With r²SCAN+rVV10, we obtain for the band of the C-C stretch of CH3 bonded to C (the lower in wavenumber of 2 such; 2 modes per cell) at the reacting site after the step O-SiMe3* + [AlMe2(OiPr)]2 → O-Al2Me3(OiPr)2* + SiMe4 (earlier: SiMe3(NMe2) binds at O-H and loses NMe2 as HNMe2) on (101) surface of α-cristobalite SiO₂ with 4.9 Q³ silanols/nm² (cell covering 1.6 square nanometres) (remark: such values missed their lab check in r2SCAN+rVV10; the product may have lower forms) a ν̃_harm of the band's lowest-wavenumber component of 852 cm⁻¹ and a position of the band's highest-lying mode in the harmonic approximation of 870 cm⁻¹.
Calculations on the recoil ejection of Hf from the surface of m-HfO₂(1̄11) surface, modified from bare by replacing O with 2 Br (3.1 nm⁻²) (single MD trajectory, 18.24 eV outward normal recoil of Hf (5 Hf-O, 2 Hf-Br surface bonds, depth 2.43 Å below the top atom), cell area 1.31 nm², 0 K) with r²SCAN molecular dynamics (remark: may be off, as the trajectory didn't conserve energy well) yield a potential energy gain after 172.72 fs of 11.66 eV, a potential energy gain after 271.72 fs of 13.08 eV, a potential energy gain after 316.24 fs of 13.29 eV and a potential energy gain after 365.6 fs of 13.26 eV.